Q: What does harmonic transition-state theory on r2SCAN+rVV10//rev-vdW-DF2 give for the reaction cyclo[CH2CH2CH2CH2CHCH]* → cyclo[CH2CH2CH2CHCHCH]* + H* on Si-terminated C49-TiSi2(021) (axes a < c < b) (remark: the same calculation in rev-vdW-DF2 missed its lab check on barriers; the surface itself rearranges)?
A: The log10 of the site-normalized backward rate constant in s⁻¹ at unit coverages, 300 °C is 5.0.

Q: What does harmonic transition-state theory on RPBE//rev-vdW-DF2 give for the SiI(a) → I(a) + Si(a) dissociation step on the Si-terminated (112) facet of tetragonal MoSi2?
A: The log10 of the site-normalized backward rate constant in s⁻¹ at unit coverages, 300 °C is 5.8.

Task: estimate the harmonic transition-state theory on RPBE//rev-vdW-DF2 result for bond cleavage in SiH2I2* yielding SiH2I* and I* on the Ni/Si-terminated (111) facet of NiSi decorated with Si adatoms at 2.6 nm⁻² (1.16 nm² cell).
Answer: log10 of the site-normalized backward rate constant in s⁻¹ at unit coverages, 300 °C 0.0 and log10 of the reactive sticking probability at 300 °C -11.2

Q: What does harmonic transition-state theory on r2SCAN+rVV10//rev-vdW-DF2 give for the reaction Mo(C2H5)F5* → Mo(C2H4)F5* + H* on Mo(110) (remark: the same calculation in rev-vdW-DF2 missed its lab check on barriers; only an estimate, as no saddle converged; a reactant or product has no intact minimum)?
A: The log10 of the site-normalized backward rate constant in s⁻¹ at unit coverages, 300 °C is 4.2.

Task: estimate the harmonic transition-state theory on RPBE//rev-vdW-DF2 result for the reaction CH3C(CH2)(CH3)N* → CH3C(CH3)N* + CH2* on Si-terminated TaSi2(10-12) (remark: the surface itself rearranges; the barrier may be far too high, as the path may not begin at the reactant's lowest pose).
Answer: log10 of the site-normalized backward rate constant in s⁻¹ at unit coverages, 300 °C 1.9

Task: estimate the harmonic transition-state theory on optB88-vdW//rev-vdW-DF2 result for the surface step SiH3OC(CH3)(CHC(CH3)(O))* → SiH2OC(CH3)(CHC(CH3)(O))* + H* on the Ru(0001) surface (remark: the same calculation in rev-vdW-DF2 missed its lab check on barriers; it probably has a faster way to split; no saddle, as the path falls straight to the products; a reactant or product has no intact minimum).
Answer: log10 of the site-normalized backward rate constant in s⁻¹ at unit coverages, 300 °C 12.6

Task: estimate the harmonic transition-state theory on r2SCAN+rVV10//rev-vdW-DF2 result for the reaction Al(CH3CH(CH2)CH3)3F* + TiF3* → Al(CH3CH(CH2)CH3)2F* + Ti(CH3CH(CH2)CH3)F3* on Al-terminated Al3Ti(110) (remark: the same calculation in rev-vdW-DF2 missed its lab check on barriers; the barrier may be too low, as DFT didn't follow the whole path).
Answer: log10 of the site-normalized backward rate constant in s⁻¹ at unit coverages, 300 °C 1.7

Task: estimate the harmonic transition-state theory on RPBE//rev-vdW-DF2 result for the reaction acac* + CH3OH* → Hacac* + CH3O* on Rh(111) (Hacac: acetylacetone (enol), acac: acetylacetonate).
Answer: log10 of the site-normalized backward rate constant in s⁻¹ at unit coverages, 300 °C 9.7

Q: What does harmonic transition-state theory on optB88-vdW//rev-vdW-DF2 give for adsorbed Ta(C2H5)Cl4 + adsorbed H → adsorbed TaCl4 + adsorbed C2H6 on Al-terminated Al3Ta(110) (remark: the same calculation in rev-vdW-DF2 missed its lab check on barriers; the program warned about an electronic state)?
A: The log10 of the site-normalized backward rate constant in s⁻¹ at unit coverages, 300 °C is -3.9.

Task: estimate the harmonic transition-state theory on RPBE//rev-vdW-DF2 result for the reaction Al(iPr-amd)Cl2* → AlCl2* + iPr-amd* on Al-terminated θ-CuAl2(001) (iPr-amd: N,N'-diisopropylacetamidinate).
Answer: log10 of the site-normalized backward rate constant in s⁻¹ at unit coverages, 300 °C -1.1 and log10 of the reactive sticking probability at 300 °C -21.7

Task: estimate the harmonic transition-state theory on RPBE//rev-vdW-DF2 result for the reaction Ir(CH3C(O)CHC(CH2)O)(CO)2* → Ir(CO)2* + CH3C(O)CHC(CH2)O* on Si-terminated IrSi(011) (axes b < a < c).
Answer: log10 of the site-normalized backward rate constant in s⁻¹ at unit coverages, 300 °C 2.5

Q: What does harmonic transition-state theory on RPBE//rev-vdW-DF2 give for the dissociation of SiI3N(C(CH3)(NCH3))(CH3)* into SiI2N(C(CH3)(NCH3))(CH3)* and I* on Ni-terminated δ-Ni2Si(100) (cell axes b < a < c)?
A: The log10 of the site-normalized backward rate constant in s⁻¹ at unit coverages, 300 °C is -4.9 and the log10 of the reactive sticking probability at 300 °C is -8.9.

Q: What does harmonic transition-state theory on r2SCAN+rVV10//rev-vdW-DF2 give for the surface reaction SiH2OC(CH3)(CHC(CH3)(O))_ads → acac_ads + SiH2_ads on Ir(111) (acac: acetylacetonate) (remark: the same calculation in rev-vdW-DF2 missed its lab check on barriers; only an estimate, as no saddle converged; further bonds break past the saddle)?
A: The log10 of the site-normalized backward rate constant in s⁻¹ at unit coverages, 300 °C is 13.1.

Q: What does harmonic transition-state theory on RPBE//rev-vdW-DF2 give for the reaction Mo(NH)Cl4* → Mo(NH)Cl3* + Cl* on Mo/N-terminated β-Mo2N(001) (remark: the program warned about an electronic state)?
A: The log10 of the site-normalized backward rate constant in s⁻¹ at unit coverages, 300 °C is 6.1.

Task: estimate the harmonic transition-state theory on RPBE//rev-vdW-DF2 result for the surface step NH2* + O* → NH* + OH* on γ-TiAl(110) terminated by Al (remark: the saddle has no imaginary mode on a rigid slab).
Answer: log10 of the site-normalized backward rate constant in s⁻¹ at unit coverages, 300 °C 8.9

Task: estimate the harmonic transition-state theory on RPBE//rev-vdW-DF2 result for AlH2(ads) → AlH(ads) + H(ads) on CoAl(110) with mixed Al/Co termination.
Answer: log10 of the site-normalized backward rate constant in s⁻¹ at unit coverages, 300 °C 12.1

Task: estimate the harmonic transition-state theory on RPBE//rev-vdW-DF2 result for the reaction CH2C* → CHC* + H* on Si-terminated PtSi(011) (axes b < a < c).
Answer: log10 of the site-normalized backward rate constant in s⁻¹ at unit coverages, 300 °C 3.3

Q: What does harmonic transition-state theory on optB88-vdW//rev-vdW-DF2 give for acac loss from adsorbed SiH3OC(CH3)(CHC(CH3)(O)), giving acac* + SiH3*, on Co/Si-terminated CoSi(100) (acac: acetylacetonate) (remark: the same calculation in rev-vdW-DF2 missed its lab check on barriers; it probably has a faster way to split)?
A: The log10 of the site-normalized backward rate constant in s⁻¹ at unit coverages, 300 °C is 4.6 and the log10 of the reactive sticking probability at 300 °C is 0.0.

Task: estimate the harmonic transition-state theory on RPBE//rev-vdW-DF2 result for the reaction WOCl2* → WCl2* + O* on Si-terminated tetragonal WSi2(112) (remark: the surface itself rearranges).
Answer: log10 of the site-normalized backward rate constant in s⁻¹ at unit coverages, 300 °C 0.8

Q: What does harmonic transition-state theory on r2SCAN+rVV10//rev-vdW-DF2 give for the TiF* → Ti* + F* step on the mixed Si–Ti-terminated Ti5Si3(0001) slab (remark: the same calculation in rev-vdW-DF2 missed its lab check on barriers; run without spin, with rev-vdW-DF2's change with spin added; the program warned about an electronic state)?
A: The log10 of the site-normalized backward rate constant in s⁻¹ at unit coverages, 300 °C is 3.4.